DFT results

Within DLPNO-CCSD(T)/CBS//B3LYP-D4 plus ωB97M-V/SMD solvation, the process HCl + GeF$_3$(OSiH$_3$) → SiH$_3$(OH) + GeF$_3$Cl in the aqueous phase (1 M undissociated species in pure water, implicit solvent only) (remark: checked against only a few measurements) is found to have a Gibbs energy of reaction at 25 °C of -13.7 kJ/mol. Cu migration by the vacancy mechanism in TaN (P-6m2) (on N's site, paired with a vacancy of N) was studied in optB86b-vdW on r2SCAN geometries (remark: not checked against measurements; may not be converged with the cell's size), where its solute-vacancy binding energy (positive if they attract) equals 0.83 eV. Within PBE0-D3(BJ)/SMD//B3LYP-D4, the aqueous cleavage of the Ge-Ge bond of GeH3-GeH3 (a cluster model of germanium) by HF (3 further explicit waters, etchant at 1 mol/L, direct path with no adduct) (remark: this method missed its lab check; the change with temperature is unreliable; ωB97M-V's barriers for Ge and SiGe are far above those from measured etch rates) is found to have a log10 of the Eyring rate per bond in s⁻¹ (80 °C, 1 mol/L of etchant) of -11.7. an As dangling bond, one As, one Ga and one In backbond, near the Al$_2$O$_3$/In$_{0.5}$Ga$_{0.5}$As(001) interface with As-terminated In$_{0.5}$Ga$_{0.5}$As (1.4 Å into the In0.5Ga0.5As from interface 2, the lower As-terminated (001) face of In0.5Ga0.5As against Al2O3, total charge 0, reaction: among the atoms of As• + HF, a step that breaks As-H and forms As-H) was studied in RPBE + transition-state theory with a kT/h prefactor (remark: one path at one site in one model; a more direct path may be much lower; more than one step, with one saddle converged; not checked against measurements), where its log10 of the zero-point-corrected forward rate per second (at 125 °C) equals -7.4 and its log10 of the zero-point-corrected forward rate per second (at 400 °C) equals 1.1. Within RPBE//rev-vdW-DF2, the reaction Mo((CH3)3CN)2(N(CH3)2)2(g) + 3/4 NH3(g) → Mo(s) + 5/2 CH3C(CH3)NH(g) + 2 HN(CH3)2(g) + 1/4 CH3CN(g) (remark: this method missed its lab check, putting depositions too far uphill) is found to have an electronic reaction energy of 0.97 eV, a reaction free energy with each gas at 1 bar (200 °C) of -1.60 eV, a reaction free energy with each gas at 1 bar (300 °C) of -2.10 eV and a reaction free energy with each gas at 1 bar (400 °C) of -2.59 eV. Within HSE06, Re on Si's site in alpha-quartz SiO2 (P3221) (net spin 4 μB at charge -1 and 3 μB at charge -2, in a metastable form at charge -1) is found to have a mass-weighted displacement ΔQ between the charge states (-1/-2) of 11.07 amu^½ Å and a largest displacement of an atom between the charge states (-1/-2) of 1.47 Å. Within ωB97M-V//ωB97X-D3(BJ), gaseous CrO3 (name: chromium trioxide) (remark: unsure, as CCSD(T) disagrees; the double hybrid and the other functionals disagree) is found to have an adiabatic ionization energy of 11.43 eV. The reaction ZnEt2 → ZnEt* + Et* (dissociative adsorption) on bare β-Si3N4(0001) (calculated in a cell of 1.50 square nanometers) was studied in r2SCAN+rVV10, where its zero-point correction to the reaction energy (from the separated reactants to the product) equals 0.08 eV. the aqueous reaction H2O + H12N4O2Si4 (SMILES O[Si]1(O)N[SiH2]N[SiH2]N[SiH2]N1) → Si(OH)3(NHSiH2NHSiH2NHSiH2NH2) (1 M undissociated species in pure water, implicit solvent only) was studied in PBE0-D3(BJ)/SMD//B3LYP-D4 (remark: checked against only a few measurements), where its Gibbs energy of reaction at 25 °C equals -19.0 kJ/mol. Within HSE06 ΔSCF on r2SCAN+rVV10 geometries, a Cl atom (bonded to Sn of the surface) of the adsorbed product of the step HfCl4 → HfCl3* + Cl* on bare rutile-phase SnO$_2$ (110) substrate (surface coverage 0.78 nm⁻²) (remark: its lab check passed, but had no case like this; the product may have lower forms) is found to have a core-level Cl 2p3/2 binding energy (from the vacuum level of the adsorbate-free surface, calibrated to one measured line) of 204.28 eV. Within HSE06, an interstitial Zn atom in cubic Dy$_2$O$_3$ (remark: a lower state may be missing; the host's gap may be too narrow; this method missed its lab check; 4f levels left out) is found to have a transition level above valence band (+2/0) of 4.28 eV, a transition level below conduction band (+2/0) of 1.19 eV, a transition level above valence band (0/-1) of 4.82 eV and a transition level below conduction band (0/-1) of 0.65 eV. Slip by [100] on (001) in Rh1 Si1 (No. 198) (slip between atomic layers separated by 1.43 Å) was studied in RPBE on r2SCAN geometries (remark: not checked against measurements), where its unstable stacking fault energy (relaxed only along the normal) equals 1533 mJ/m². Within r2SCAN+rVV10, the etch step (*Si)GeH3 + HF(g) → *SiH + GeH3F(g) (HF breaking the last Ge-Si back bond) on (111) surface of silicon with one H atop every top-layer Si atom (simulation cell with a 1.15 nm² cross-section parallel to the surface) (remark: this method missed its lab check on barriers) is found to have an activation barrier (from the adsorbed state) of 1.86 eV, a transition-state energy (relative to the separated reactants) of 1.70 eV and a reverse barrier (from the adsorbed products) of 1.85 eV. Within ωB97X-D3(BJ), gaseous Mo(OH)⁻ (quintet, anion of: hydroxomolybdenum) is found to have a zero-point energy of 0.313 eV. Within r2SCAN ΔSCF on r2SCAN+rVV10 geometries, an O atom (bonded to C, and to Al of the surface) of intact adsorbed HCOOH on clean (0001)-oriented α-Al$_2$O$_3$ surface (surface coverage 0.73 nm⁻²) (remark: at best metastable, as a reacted form is lower; less sure, as electrons probably drifted into a level that the hole pulls down) is found to have a core-level O 1s binding energy (from the vacuum level of the adsorbate-free surface, calibrated to one measured line) of 539.59 eV, a core-level O 1s binding-energy shift (relative to the substrate's own line) of 4.26 eV and a final-state (screening) part of the O 1s shift (relative to the substrate's own line) of 0.78 eV. the decomposition of surface-bound HCHO to surface-bound CH$_2$ and oxygen adatom on Ru(10$\bar{1}$5) was studied in harmonic transition-state theory on RPBE//rev-vdW-DF2, where its log10 of the forward rate constant in s⁻¹ (200 °C) equals 2.4, its log10 of the forward rate constant in s⁻¹ (300 °C) equals 4.2, its log10 of the forward rate constant in s⁻¹ (400 °C) equals 5.4, its log10 of the backward rate constant in s⁻¹ (300 °C, per site at unit coverages) equals -3.1 and its log10 of the reaction probability per collision from the gas (300 °C) equals -2.4.